First-principles data

- α-cristobalite SiO2(101) with 4.9 single silanols per nm², reaction Ge-O-H* + Ti(OMe)4 → Ge-O-Ti(OMe)3* + MeOH (next cycle's ligand exchange; following O-H* + GeCl4 → O-GeCl3* + HCl and then O-GeCl3* + H2O → O-GeCl2(OH)* + HCl and then O-GeCl2(OH)* + H2O → O-GeCl(OH)2* + HCl and then O-GeCl(OH)2* + H2O → O-Ge(OH)3* + HCl; the grafted Ge is bonded to one O of the surface), 1.63 nm² cell: transition-state theory on rev-vdW-DF2//r2SCAN+rVV10 (remark: r2SCAN+rVV10 missed its lab check on barriers; the products lie above the transition state) log10 of the rate constant of crossing the barrier in s⁻¹ (from the adsorbed state, 100 °C) 6.4, log10 of the rate constant of crossing the barrier in s⁻¹ (from the adsorbed state, 200 °C) 7.6, log10 of the rate constant of crossing the barrier in s⁻¹ (from the adsorbed state, 300 °C) 8.4, log10 of the rate constant of crossing the barrier in s⁻¹ (from the adsorbed state, 400 °C) 8.9
- β-Si3N4(0001) functionalized with 6.0 NH2 and 6.0 NH per square nanometer, reaction N-SiH2(SiH3)* + NH3 → N-SiH2(NH2)* + SiH4 (co-reactant's ligand exchange; following N-H* + Si3H8 → N-SiH2(SiH3)* + SiH4; the grafted Si is bonded to one NH of the surface), 1.50 nm² supercell: transition-state theory on rev-vdW-DF2//r2SCAN+rVV10 (remark: r2SCAN+rVV10 missed its lab check on barriers) log10 of the rate constant of crossing the barrier in s⁻¹ (from the adsorbed state, 300 °C) 1.9, log10 of the rate constant of crossing the barrier in s⁻¹ (from the adsorbed state, 400 °C) 3.3
- hydroxylated rutile SnO2(110), with 4.7 terminal OH and 4.7 bridging OH per nm², reaction O-H* + O-SnMe3* → (O)2SnMe2* + CH4 (later ligand exchange; following O-H* + SnMe4 → O-SnMe3* + CH4; the grafted Sn is bonded to one O of the surface), 1.29 nm² cell: transition-state theory on ωB97M-V//r2SCAN+rVV10 (remark: r2SCAN+rVV10 missed its lab check on barriers; sensitive to the slab's thickness) log10 of the rate constant of crossing the barrier in s⁻¹ (100 °C) -4.6, log10 of the rate constant of crossing the barrier in s⁻¹ (200 °C) -1.0, log10 of the rate constant of crossing the barrier in s⁻¹ (300 °C) 1.3, log10 of the rate constant of crossing the barrier in s⁻¹ (400 °C) 2.9
- clean α-Al2O3(1-102) surface, etch step *OH + *OH → *O + H2O(g) (H2O forming from OH and a neighbouring OH; once the site has reacted with 2 HF), 1.22 nm² surface cell: transition-state theory on RPBE//r2SCAN+rVV10 (remark: not checked against measurements; the initial surface may have a lower form; the products lie above the transition state) log10 of the rate constant of crossing the barrier in s⁻¹ (25 °C) -7.7, log10 of the rate constant of crossing the barrier in s⁻¹ (250 °C) 1.5, log10 of the rate constant of crossing the barrier in s⁻¹ (600 °C) 6.4
- bare AlN(11-20), reaction Ga(C2H5)3(g) → Ga(C2H5)2* + C2H5* (dissociative adsorption; Ga(C2H5)2 goes to the N atom and C2H5 to the Al atom) at two bonded surface atoms (bare Al and bare N), 1.07 nm² supercell: transition-state theory on HSE06-D3(BJ)//r2SCAN+rVV10 (remark: r2SCAN+rVV10 missed its lab check on barriers; a lower path may exist) log10 of the rate constant of crossing the barrier in s⁻¹ (from the adsorbed state, 1100 °C) 11.2, log10 of the rate constant of crossing the barrier in s⁻¹ (from the adsorbed state, 1350 °C) 11.5, log10 of the rate constant of crossing the barrier in s⁻¹ (from the adsorbed state, 1600 °C) 11.7
- otherwise clean Si(001)-2×1, strained by −3.0% in its plane, reaction SiH2Cl* → SiH2* + Cl* (decomposition of an adsorbed fragment; the group's Cl moves to a surface Si atom that is three or more bonds from its site, and its Si atom bonds to a surface Si atom that is two bonds from its site) at the two atoms of one dimer (Si-SiH2Cl and Si-Cl), 2.22 nm² cell: transition-state theory on rev-vdW-DF2//r2SCAN+rVV10 (remark: r2SCAN+rVV10 missed its lab check on barriers; a state with two lone dangling bonds may have a lower, spin-polarized form; the reference surface relaxed to a lower form) log10 of the rate constant of crossing the barrier in s⁻¹ (400 °C) 8.9, log10 of the rate constant of crossing the barrier in s⁻¹ (600 °C) 9.5
- otherwise clean GaP(110), reaction Ga(C2H5)2* → GaC2H5* + H* + C2H4(g) (β-hydride elimination; the group's β H atom goes to a surface Ga atom that is three or more bonds from its site) at two bonded surface atoms (Ga-H and P-Ga(C2H5)2), 1.25 nm² cell: transition-state theory on r2SCAN+rVV10 (remark: not checked against measurements; the products lie above the transition state) log10 of the rate constant of crossing the barrier in s⁻¹ (400 °C) 4.0, log10 of the rate constant of crossing the barrier in s⁻¹ (550 °C) 5.5, log10 of the rate constant of crossing the barrier in s⁻¹ (700 °C) 6.6
- clean Ge(001)-(2×1) apart from the reaction site, reaction CH2CH(CH3)2* → H* + CH2C(CH3)2(g) (β-hydride elimination; the group's β H atom goes to a surface Ge atom that is two bonds from its site) at the two atoms of one dimer (Ge-CH2CH(CH3)2 and Ge-H), 2.56 nm² surface cell: transition-state theory on HSE06-D3(BJ)//r2SCAN+rVV10 (remark: not checked against measurements; the products lie above the transition state) log10 of the rate constant of crossing the barrier in s⁻¹ (300 °C) 0.3, log10 of the rate constant of crossing the barrier in s⁻¹ (400 °C) 2.2, log10 of the rate constant of crossing the barrier in s⁻¹ (500 °C) 3.7
- otherwise clean Si0.5Ge0.5(001)(2×1) of an unrelaxed epilayer lattice-locked to silicon, −2.0% biaxial strain, reaction CH2* → CH* + H* (decomposition of an adsorbed fragment; the group's H moves to a surface Si atom that is two bonds from its site) bridging the two atoms of one dimer (Si and Si), 2.36 nm² surface cell: transition-state theory on rev-vdW-DF2//r2SCAN+rVV10 (remark: r2SCAN+rVV10 missed its lab check on barriers; one random arrangement of the alloy) log10 of the rate constant of crossing the barrier in s⁻¹ (400 °C) -0.4, log10 of the rate constant of crossing the barrier in s⁻¹ (600 °C) 2.7, log10 of the rate constant of crossing the barrier in s⁻¹ (800 °C) 4.7, log10 of the rate constant of crossing the barrier in s⁻¹ (1000 °C) 6.1
- 3C-SiC(001)-2x1, H-covered except at the site, reaction CH3* + H* → CH4(g) (recombinative desorption) at the two atoms of one dimer (Si-CH3 and Si-H), 1.52 nm² surface cell: transition-state theory on rev-vdW-DF2//r2SCAN+rVV10 (remark: r2SCAN+rVV10 missed its lab check on barriers; a higher saddle may lie on the way; other bonds change too) log10 of the rate constant of crossing the barrier in s⁻¹ (1100 °C) 1.9, log10 of the rate constant of crossing the barrier in s⁻¹ (1350 °C) 3.8, log10 of the rate constant of crossing the barrier in s⁻¹ (1600 °C) 5.2
- bare rutile TiO2(110), ligand transfer O* + MoF6 → O-MoF5* + F*, which hands F to a top Ti atom (originally bonded to 5 O), 1.15 nm² cell: transition-state theory on HSE06-D3(BJ)//r2SCAN+rVV10 (remark: not checked against measurements; a barrierless path may exist; its electronic state is in doubt; sensitive to the slab's thickness) log10 of the rate constant of crossing the barrier in s⁻¹ (from the adsorbed state, 150 °C) 7.1, log10 of the rate constant of crossing the barrier in s⁻¹ (from the adsorbed state, 250 °C) 8.0, log10 of the rate constant of crossing the barrier in s⁻¹ (from the adsorbed state, 350 °C) 8.6
- hydroxylated m-HfO2(001) slab carrying 7.6 bridging OH groups per square nanometre, reaction O-H* + O-AlMe2* → (O)2AlMe* + CH4 (later ligand exchange; following O-H* + AlMe3 → O-AlMe2* + CH4; the grafted Al is bonded to two O and one OH of the surface), 1.06 nm² supercell: transition-state theory on HSE06-D3(BJ)//r2SCAN+rVV10 (remark: r2SCAN+rVV10 missed its lab check on barriers) log10 of the rate constant of crossing the barrier in s⁻¹ (100 °C) 4.5, log10 of the rate constant of crossing the barrier in s⁻¹ (200 °C) 6.2, log10 of the rate constant of crossing the barrier in s⁻¹ (300 °C) 7.4, log10 of the rate constant of crossing the barrier in s⁻¹ (400 °C) 8.1